At the HSE06 level, B_i in an a-HfO2 stack with TiN(001) electrodes on both sides (1.3 Å from the outermost electrode layer at interface 1, areal density 8.6×10¹³ cm⁻²) (remark: one site in one model; not checked against measurements) shows a formation energy at the electrode's Fermi level (against α-rhombohedral B) of 1.72 eV.
At the LAK level, O_i in an a-Al2O3 stack with TiN(001) electrodes on both sides (at a depth of 2.1 Å into the electrode from interface 1, 8.6×10¹³ cm⁻²) (remark: one site in one model; the defect moves or rebonds away from this site; includes a wider rearrangement of the stack; not checked against measurements) shows a defect formation energy at the electrode Fermi level, referenced to O2 molecules of -0.42 eV.
At the r²SCAN level, substitutional F on the O site in an a-HfO2/a-SiO2 stack between TiN(001) electrodes with an excess of 1.7 O per nm² (5.4 Å from the electrode's outer plane at interface 1 (with the amorphous HfO2), in the amorphous HfO2, at a site bonded to 4 Hf, 8.6×10¹³ per cm²) (remark: one site in one model; includes another atom's leaving its site; includes a wider rearrangement of the stack; not checked against measurements) shows a formation energy with E_F at the electrode Fermi level, relative to F2 and O2 molecules of -0.26 eV.
According to LAK, Mo(110)/m-HfO2(010)/Mo(110) stack with an interstitial H (in HfO2 (monoclinic), d = 7.6 Å from the outer electrode plane at interface 1, 9.4x10^13 cm^-2) (remark: one site in one model; only one void was searched; not checked against measurements) has a defect formation energy at the electrode Fermi level, referenced to H2 molecules of 1.34 eV.
At the LAK level, an O vacancy in a stack of amorphous SiO2 between TaN(001) electrodes with 4.0 more O per nm² (5.8 Å from the electrode's outer plane at interface 2, in the amorphous SiO2, at a site bonded to 2 Si, 8.0×10¹³ per cm²) (remark: one site in one model; not checked against measurements) shows a defect formation energy at the electrode Fermi level, referenced to O2 molecules of 4.92 eV, a scavenging energy for moving this site's O to an interstitial site inside the electrode (negative = favourable) of 2.76 eV, an energy to transfer this site's O onto an already vacant N site of the electrode (negative if energetically favourable) of 3.07 eV and an O transfer energy from this site to the nearer interface (negative = favourable) of 1.08 eV.